Calculated properties

compound	symmetry	case	method	remark	Seebeck coefficient α for a doping density of 1e+18/cm³ at 600 K [μV K⁻¹]	Seebeck coefficient α for a doping density of 1e+19/cm³ at 600 K [μV K⁻¹]	Seebeck coefficient α for a doping density of 1e+20/cm³ at 600 K [μV K⁻¹]	Seebeck coefficient α for a doping density of 1e+21/cm³ at 600 K [μV K⁻¹]
orthorhombic WMg3N3	Cmcm, No. 63	electron transport	r2SCAN+SOC	The undoped crystal's own electrons and holes change the coefficient by 10 μV/K or more up to 10²⁰ per cm³ at 300 K, up to 10²⁰ at 600 K and up to 10²¹ at 900 K, and the second set's often at heavier doping and lower temperature too. Those values, of which some even have their sign reversed, hang on the overlap, and on giving electrons and holes the same relaxation time. r2SCAN can close a real gap	-3	-3	-4	5
orthorhombic InMg2PN4	Pmn21, No. 31	p-type transport	HSE06+SOC	-	735	537	339	149